Calculated properties

We ran r²SCAN on Ba<sub>2</sub>Ir<sub>4</sub>GaGe<sub>4</sub> (space group Cmcm, No. 63) and found that its number of electrons in occupied 5p states per Ba atom is 6.0, its occupied Ba 5p band center relative to the Fermi level is -13.33 eV, its number of electrons in occupied 5d states per Ir atom is 8.1, its occupied Ir 5d band center relative to the Fermi level is -2.85 eV, its number of electrons in occupied 4s states per Ga atom is 1.3 and its occupied Ga 4s band center relative to the Fermi level is -6.10 eV.
When La4Ag2N (space group I4/mmm) is calculated with r²SCAN, the number of electrons in occupied 2p states per N atom is 3.9 and the occupied N 2p band center relative to the Fermi level is -3.00 eV.
When SrMgIn (space group Pnma) is calculated with r²SCAN, the number of electrons in occupied 5s states per In atom is 1.6, the occupied In 5s band center relative to the Fermi level is -5.32 eV, the number of electrons in occupied 5p states per In atom is 3.6 and the occupied In 5p band center relative to the Fermi level is -1.28 eV.
When Cu<sub>12</sub>Ga<sub>3</sub>Ge (space group P4/mmm, No. 123) is calculated with r²SCAN, the number of electrons in occupied 3d states per Cu atom is 9.7, the occupied Cu 3d band center relative to the Fermi level is -3.43 eV, the number of electrons in occupied 4s states per Ga atom is 1.3, the occupied Ga 4s band center relative to the Fermi level is -7.23 eV, the number of electrons in occupied 4p states per Ga atom is 2.8 and the occupied Ga 4p band center relative to the Fermi level is -4.14 eV.
When RhPtZnAl (space group P4mm, No. 99) is calculated with r²SCAN, the number of electrons in occupied 4d states per Rh atom is 8.6, the occupied Rh 4d band center relative to the Fermi level is -2.98 eV, the number of electrons in occupied 5d states per Pt atom is 9.2, the occupied Pt 5d band center relative to the Fermi level is -4.13 eV, the number of electrons in occupied 3d states per Zn atom is 10 and the occupied Zn 3d band center relative to the Fermi level is -7.61 eV.
We ran r²SCAN on Na<sub>2</sub>ZnSi<sub>2</sub>O<sub>6</sub> (space group Fdd2, No. 43) and found that its number of electrons in occupied 3d states per Zn atom is 9.9, its centre of gravity of the occupied Zn 3d states with respect to the top of the valence band is -3.59 eV, its number of electrons in occupied 3p states per Si atom is 0.9, its centre of gravity of the occupied Si 3p states with respect to the top of the valence band is -4.14 eV, its number of electrons in occupied 2p states per O atom is 5.2 and its centre of gravity of the occupied O 2p states with respect to the top of the valence band is -2.42 eV.
When HfZrCN (space group R3m, No. 160) is calculated with r²SCAN, the number of electrons in occupied 2p states per N atom is 4.2 and the occupied N 2p band center relative to the Fermi level is -5.00 eV.
When Na<sub>2</sub>SnBr<sub>5</sub> (space group Cmcm, No. 63) is calculated with r2SCAN+rVV10, the number of electrons in occupied 5s states per Sn atom is 1.6, the occupied Sn 5s band center relative to the Fermi level is -6.44 eV, the number of electrons in occupied 5p states per Sn atom is 1.7, the number of electrons in occupied 4p states per Br atom is 5.5 and the occupied Br 4p band center relative to the Fermi level is -2.63 eV.
We ran r2SCAN+U on Cs<sub>3</sub>Rb<sub>3</sub>NiF<sub>8</sub> (space group R-3m, No. 166) and found that its number of electrons in occupied 2p states per F atom is 5.8 and its centre of gravity of the occupied F 2p states with respect to the top of the valence band is -1.83 eV.
When C2H6KNO4S2 (space group P21/c) is calculated with r2SCAN+rVV10, the number of electrons in occupied 2p states per N atom is 4.1, the centre of gravity of the occupied N 2p states with respect to the top of the valence band is -2.48 eV, the number of electrons in occupied 1s states per H atom is 0.6, the centre of gravity of the occupied H 1s states with respect to the top of the valence band is -4.96 eV, the number of electrons in occupied 3p states per S atom is 1.5 and the centre of gravity of the occupied S 3p states with respect to the top of the valence band is -6.30 eV.
We ran r²SCAN on MgIn3Ga (space group P-1) and found that its number of electrons in occupied 5s states per In atom is 1.3, its occupied In 5s band center relative to the Fermi level is -4.90 eV, its number of electrons in occupied 5p states per In atom is 2.0, its occupied In 5p band center relative to the Fermi level is -3.46 eV, its number of electrons in occupied 4s states per Ga atom is 1.3 and its occupied Ga 4s band center relative to the Fermi level is -5.91 eV.
When ScGe<sub>3</sub>Te<sub>6</sub> (space group P2<sub>1</sub>/m, No. 11) is calculated with r2SCAN+rVV10, the number of electrons in occupied 3d states per Sc atom is 1.8, the occupied Sc 3d band center relative to the Fermi level is -1.98 eV, the number of electrons in occupied 4s states per Ge atom is 1.7, the occupied Ge 4s band center relative to the Fermi level is -8.19 eV, the number of electrons in occupied 4p states per Ge atom is 2.3 and the number of electrons in occupied 5s states per Te atom is 1.8.
When Ca<sub>12</sub>Cu<sub>5</sub>In (space group Immm, No. 71) is calculated with r²SCAN, the number of electrons in occupied 3d states per Cu atom is 9.9, the occupied Cu 3d band center relative to the Fermi level is -2.95 eV, the number of electrons in occupied 5s states per In atom is 1.7, the occupied In 5s band center relative to the Fermi level is -5.00 eV, the number of electrons in occupied 5p states per In atom is 3.8 and the occupied In 5p band center relative to the Fermi level is -1.04 eV.
When ScFeRh<sub>2</sub> (space group Fm-3m, No. 225) is calculated with r²SCAN, the number of electrons in occupied 3d states per Sc atom is 1.9, the occupied Sc 3d band center relative to the Fermi level is -3.13 eV, the number of electrons in occupied 3d states per Fe atom is 6.3, the occupied Fe 3d band center relative to the Fermi level is -4.34 eV, the number of electrons in occupied 4d states per Rh atom is 8.4 and the occupied Rh 4d band center relative to the Fermi level is -3.16 eV.
When Cs<sub>3</sub>Hg<sub>2</sub>Br<sub>5</sub>Cl<sub>2</sub> (space group I4/mmm, No. 139) is calculated with r2SCAN+rVV10, the number of electrons in occupied 3p states per Cl atom is 5.7 and the centre of gravity of the occupied Cl 3p states with respect to the top of the valence band is -1.93 eV.
When hexagonal YH<sub>3</sub> (space group P6<sub>3</sub>cm, No. 185) is calculated with r²SCAN, the number of electrons in occupied 4d states per Y atom is 1.9, the centre of gravity of the occupied Y 4d states with respect to the top of the valence band is -3.71 eV, the number of electrons in occupied 1s states per H atom is 1.2 and the centre of gravity of the occupied H 1s states with respect to the top of the valence band is -4.00 eV.
We ran r²SCAN on Mn5Co6Ge (space group Immm) and found that its number of electrons in occupied 3d states per Mn atom is 5.8, its occupied Mn 3d band center relative to the Fermi level is -2.18 eV, its number of electrons in occupied 3d states per Co atom is 7.9, its occupied Co 3d band center relative to the Fermi level is -1.86 eV, its number of electrons in occupied 4s states per Ge atom is 1.4 and its occupied Ge 4s band center relative to the Fermi level is -9.77 eV.
We ran r2SCAN+rVV10 on CsSmTiS<sub>4</sub> (space group P2<sub>1</sub>/m, No. 11) and found that its number of electrons in occupied 5p states per Cs atom is 6.0, its centre of gravity of the occupied Cs 5p states with respect to the top of the valence band is -7.29 eV, its number of electrons in occupied 5d states per Sm atom is 1.8, its number of electrons in occupied 3d states per Ti atom is 2.7, its number of electrons in occupied 3p states per S atom is 4.7 and its centre of gravity of the occupied S 3p states with respect to the top of the valence band is -1.64 eV.
We ran r2SCAN+U on Rb4CaPu3O8 (space group R-3m) and found that its number of electrons in occupied 4p states per Rb atom is 5.9, its occupied Rb 4p band center relative to the Fermi level is -12.78 eV, its number of electrons in occupied 6d states per Pu atom is 1.3, its occupied Pu 6d band center relative to the Fermi level is -4.44 eV, its number of electrons in occupied 5f states per Pu atom is 5.1 and its occupied Pu 5f band center relative to the Fermi level is -1.57 eV.
We ran r²SCAN on Ni<sub>4</sub>Cu<sub>3</sub>Zn<sub>2</sub> (space group C2/m, No. 12) and found that its number of electrons in occupied 3d states per Ni atom is 9.0, its occupied Ni 3d band center relative to the Fermi level is -1.56 eV, its number of electrons in occupied 3d states per Cu atom is 9.8, its occupied Cu 3d band center relative to the Fermi level is -3.15 eV, its number of electrons in occupied 3d states per Zn atom is 10 and its occupied Zn 3d band center relative to the Fermi level is -7.42 eV.
When TaWCrMn (space group F-43m, No. 216) is calculated with r²SCAN, the number of electrons in occupied 3d states per Mn atom is 5.9 and the occupied Mn 3d band center relative to the Fermi level is -2.21 eV.
We ran r²SCAN on Sr<sub>2</sub>Au<sub>4</sub>SnSi<sub>3</sub> (space group P-4m2, No. 115) and found that its number of electrons in occupied 3p states per Si atom is 3.3 and its occupied Si 3p band center relative to the Fermi level is -3.31 eV.
We ran r²SCAN on CaCuF5 (space group C2/c) and found that its number of electrons in occupied 3d states per Cu atom is 8.6, its centre of gravity of the occupied Cu 3d states with respect to the top of the valence band is -3.41 eV, its number of electrons in occupied 2p states per F atom is 5.7 and its centre of gravity of the occupied F 2p states with respect to the top of the valence band is -1.98 eV.
When Pd8Ga2Ge (space group C2/m) is calculated with r²SCAN, the number of electrons in occupied 4s states per Ge atom is 1.4, the occupied Ge 4s band center relative to the Fermi level is -9.50 eV, the number of electrons in occupied 4p states per Ge atom is 2.6 and the occupied Ge 4p band center relative to the Fermi level is -4.16 eV.
When ScHf<sub>4</sub>N<sub>5</sub> (space group I4/m, No. 87) is calculated with r²SCAN, the number of electrons in occupied 3d states per Sc atom is 1.6, the occupied Sc 3d band center relative to the Fermi level is -4.33 eV, the number of electrons in occupied 5d states per Hf atom is 2.4, the occupied Hf 5d band center relative to the Fermi level is -4.78 eV, the number of electrons in occupied 2p states per N atom is 4.2 and the occupied N 2p band center relative to the Fermi level is -5.65 eV.
We ran r2SCAN+rVV10 on C<sub>28</sub>H<sub>14</sub>F<sub>10</sub>N<sub>4</sub> (space group P-1, No. 2) and found that its number of electrons in occupied 2p states per F atom is 5.2 and its centre of gravity of the occupied F 2p states with respect to the top of the valence band is -6.77 eV.
We ran r²SCAN on Y<sub>3</sub>Co<sub>3</sub>Ru (space group Cmcm, No. 63) and found that its number of electrons in occupied 4d states per Y atom is 2.1, its occupied Y 4d band center relative to the Fermi level is -2.01 eV, its number of electrons in occupied 3d states per Co atom is 7.8, its occupied Co 3d band center relative to the Fermi level is -2.28 eV, its number of electrons in occupied 4d states per Ru atom is 7.5 and its occupied Ru 4d band center relative to the Fermi level is -2.27 eV.
When BaRu<sub>2</sub>BP (space group I4mm, No. 107) is calculated with r²SCAN, the number of electrons in occupied 3p states per P atom is 3.6 and the occupied P 3p band center relative to the Fermi level is -4.41 eV.
We ran r²SCAN on Ca<sub>4</sub>Zn<sub>2</sub>In (space group R-3m, No. 166) and found that its number of electrons in occupied 3d states per Zn atom is 10, its occupied Zn 3d band center relative to the Fermi level is -7.38 eV, its number of electrons in occupied 5s states per In atom is 1.7, its occupied In 5s band center relative to the Fermi level is -5.37 eV, its number of electrons in occupied 5p states per In atom is 3.7 and its occupied In 5p band center relative to the Fermi level is -1.53 eV.
When Mg3Pd2PtGa3 (space group P-62m) is calculated with r²SCAN, the number of electrons in occupied 4d states per Pd atom is 9.5, the occupied Pd 4d band center relative to the Fermi level is -3.58 eV, the number of electrons in occupied 5d states per Pt atom is 9.1, the occupied Pt 5d band center relative to the Fermi level is -4.08 eV, the number of electrons in occupied 4s states per Ga atom is 1.4 and the occupied Ga 4s band center relative to the Fermi level is -6.61 eV.
When Sc<sub>2</sub>MgRuC (space group P4/mmm, No. 123) is calculated with r²SCAN, the number of electrons in occupied 3d states per Sc atom is 1.9, the occupied Sc 3d band center relative to the Fermi level is -1.99 eV, the number of electrons in occupied 4d states per Ru atom is 7.2, the occupied Ru 4d band center relative to the Fermi level is -2.67 eV, the number of electrons in occupied 2p states per C atom is 3.4 and the occupied C 2p band center relative to the Fermi level is -3.95 eV.
When Ca2AgZn3Al4 (space group P-4m2) is calculated with r²SCAN, the number of electrons in occupied 4d states per Ag atom is 9.8, the occupied Ag 4d band center relative to the Fermi level is -5.56 eV, the number of electrons in occupied 3d states per Zn atom is 9.9, the occupied Zn 3d band center relative to the Fermi level is -7.59 eV, the number of electrons in occupied 3p states per Al atom is 3.0 and the occupied Al 3p band center relative to the Fermi level is -2.61 eV.